Compound	Space group	Case	Functional	Remark	Highest zone-center phonon frequency [cm⁻¹]
L21 MnRu$_{2}$Sn	-	-	DFT-PBEsol	not the ground state; without LO-TO splitting	227
PtPd$_{3}$	R$\bar{3}$m	-	PET-OMat-S (machine-learned potential)	without LO-TO splitting	208
Ti$_{3}$NbAl$_{2}$	P$\bar{3}$m1	-	PET-MAD-S 1.6 (machine-learned potential)	without LO-TO splitting	362
W2Mo4RuAg	Pmmm	-	PET-OMAD-S (machine-learned potential)	without LO-TO splitting	244
YMoN$_{3}$	Ama2	-	DFT-PBEsol	without LO-TO splitting	915
hafnium disilicide	P6$_{2}$22	-	DFT-PBEsol	without LO-TO splitting	356
Cs$_{3}$H$_{2}$F	P$\bar{3}$m1	-	PET-MAD-S 1.6 (machine-learned potential)	without LO-TO splitting	737
HgGaS2	I4/mcm	on the lattice of InGaS2	DFT-r2SCAN	without LO-TO splitting	352
Hf2ZrIr6Pt3	C2/m	+1.5% biaxial strain in the (001) plane	DFT-r2SCAN	without LO-TO splitting	212
dithallium oxide	P$\bar{3}$m1	-	rev-vdW-DF2	without LO-TO splitting	297
Cs$_{4}$BaSr$_{3}$Bi$_{4}$	I$\bar{4}$2m	+1.6% biaxial strain parallel to (001), zero out-of-plane strain	DFT-HSE06	without LO-TO splitting	128
Cd$_{2}$SnSiAs$_{4}$	I$\bar{4}$2m	-	DFT-PBEsol	without LO-TO splitting	384